DFT results

Task: estimate the r2SCAN result for the (311) facet of WHg2O4 in P21/c.
Answer: surface energy per unit area 0.48 J/m2

Q: What does r2SCAN give for the (211) surface of Rh3In3Ge4 in Im-3m?
A: The surface energy per unit area is 1.06 J/m2.

Task: estimate the r2SCAN result for the (230) facet of GaLiGe2N4 in Pc (remark: may be polar).
Answer: surface energy per unit area 2.01 J/m2

Task: estimate the r2SCAN+rVV10 result for the (103) facet of BeMgSe2 in I-42d.
Answer: surface energy per unit area 0.78 J/m2

Q: What does r2SCAN+rVV10 give for the (001) facet of SbS2 in C2/m?
A: The surface energy per unit area is 0.21 J/m2.

Task: estimate the r2SCAN+rVV10 result for the (01-14) facet of Cd2HgPoTe2 in P3m1.
Answer: surface energy per unit area 0.31 J/m2

Task: estimate the r2SCAN result for the (201) facet of Co3Mn in Cmmm.
Answer: surface energy per unit area 2.43 J/m2

Q: What does r2SCAN give for the (101) facet of Zr3N4 in Pnma?
A: The surface energy per unit area is 1.71 J/m2.

Q: What does r2SCAN give for the (331) facet of pyrochlore Ti2La2O7 in Fd-3m?
A: The surface energy per unit area is 1.00 J/m2.

Q: What does r2SCAN+rVV10 give for the (01-15) facet of Sb3Te2 in R-3m?
A: The surface energy per unit area is 0.38 J/m2.

Q: What does r2SCAN give for the (100) surface of NaCaPbInSe4 in Imma?
A: The surface energy per unit area is 0.36 J/m2.

Task: estimate the r2SCAN result for the (001) facet of Ni4O5 in I4/m.
Answer: surface energy per unit area 1.05 J/m2